Calculated properties

(101) surface of α-cristobalite SiO2 with a single-silanol density of 4.9 nm⁻², etch step (*O)SiF3 + ClF3(g) → *OClF2 + SiF4(g) (ClF3 breaking the last Si-O back bond; once the site has reacted with 2 HF), 1.63 nm² cell
functional: HSE06-D3(BJ)//r2SCAN+rVV10 with a ωB97M-V cluster correction
remark: not checked against measurements; a better way to the gas may need less
E_des of the gaseous product: 0.26 eV